DFT results

Crystal; Symmetry; System; observed; Theory; Remark; Result
BaIrPdIn2; P4/nmm; neutral Ir interstitial, 30-atom cell; -; r2SCAN+rVV10; -; density of electronic states g(E) within roughly 0.4 eV on either side of the Fermi level 0.499 states/eV per atom
Co2Al3 (10-11); R-3m; 9.4 Å thick film; -; MS-B86bl; -; net magnetic moment μ 0.45 μB/atom
L12 TiIr3 (111); Pm-3m; 6.6 Å thick film; -; r2SCAN+rVV10; -; surface energy σ 3.12 J/m2
Mg2SnGeO6; C2/m; -; -; SevenNet-0 (machine-learned potential); doubtful: the cell and its end members may not have kept one structure; mixing energy relative to MgGeO3 and MgSnO3 in the Cmcm structure 6.516 meV per atom
Ti2VSe6; C2/m; sheet, 1L; -; HISS; -; net magnetic moment μ 0.17 μB/atom
Rb2AuCl; R-3m; S substituting for Cl, 1 in 7; -; r2SCAN; -; substitutional energy 3.32 eV
Pb4CdS3Se2 (100); I4mm; 8.4 Å thick film; -; r2SCAN; -; electron affinity χ 3.36 eV
TlCdInBr6; P312; (11-20) surface, 7.0 Å film; -; PBEsol; -; E_vac − E_VBM 7.00 eV
Hf2TaNb3N6; P3m1; Zr at the Hf position (ZrHf) (site 1 of 2), 1 out of 8; -; r2SCAN; doubtful; substitutional energy -0.04 eV
TaNb2C2; R-3m; -; -; HISS; -; density of electronic states g(E) within roughly 0.4 eV on either side of the Fermi level 0.285 states/eV per atom
Al5AsTe3Se; Imm2; -; -; PBEsol; -; atomic volume 22.0 Å³/atom
Nb3N (100); Pnma; 8.2 Å thick film; -; HISS+SOC; -; density of electronic states g(E) within roughly 0.2 eV on either side of the Fermi level 0.353 states/eV per atom
CaTi2O4-type MgCr2O4; -; -; -; PBEsol+DMFT; not the ground state; "max. long-lived d moment (PM state) 2.897 μ_B; maximum instantaneous local moment of a d shell 3.039 μ_B"
Sc4PtCu2Al (11-20); R-3m; 11.5 Å thick film; -; SG4; doubtful: it includes the strain energy of another functional's geometry; surface energy σ 1.49 J/m2
ScCuIn (10-10); P-62m; 12.7 Å thick film; -; LDA; doubtful: it includes the strain energy of another functional's geometry; surface energy σ 1.86 J/m2
Bi2SSeI2; -; sheet; -; HSE06; -; "unit-cell edge length a 4.223 Å; b-axis lattice constant 7.460 Å; height difference Δz between the highest and lowest atoms 3.941 Å"
Ir3RhAl4; I4/mmm; Ge at the Al position (GeAl), 1 out of 16; -; r2SCAN+SOC; doubtful: it includes the strain energy of another functional's geometry; substitutional energy 2.59 eV
LuRhSn; P31m; neutral Lu-on-Rh antisite (LuRh) (next to 6 Lu and 3 Sn), 27-atom simulation cell; -; PBEsol; -; density of electronic states g(E) within roughly 0.4 eV on either side of the Fermi level 0.494 states/eV per atom
HfCu2In (110); Fm-3m; 6.7 Å thick film; -; LDA; -; density of electronic states g(E) within roughly 0.2 eV on either side of the Fermi level 0.684 states/eV per atom
HfZrSSe3; P2/m; Cl substituting for Se (site 2 of 3), 1 in 12; -; r2SCAN+D3(BJ); doubtful; "total magnetic moment per cell 0.316 μ_B; maximum site-projected spin moment 0.059 μ_B"
damiaoite (PtIn2); -; Pb at the Pt position (PbPt), 1 out of 8; -; PBEsol; -; substitutional energy 1.96 eV
Ti2V2CN3; R-3m; -; -; HSE06; -; calculated band-gap energy 0.00 eV
Mg4Pd3Au (11-20); R-3m; 4.5 Å thick film; -; r2SCAN; -; work function Φ 3.84 eV
wurtzite HgS; -; -; HgS (red HgS, P3121): band gap 2.1 eV; HSE12s; -; calculated band-gap energy 0.56 eV